Simulation summary

According to HSE06, Th₃Mg₂Zn₉ (space group Immm) has a calculated band-gap energy of 0.0 eV.